Computed values

Crystal, Functional, Distance from B to As (the 4 nearest As) [Å], Stretching force constant between B and As (the 4 nearest As) [eV/Å²]
c-BAs, DFT-r2SCAN, 2.07, 8.2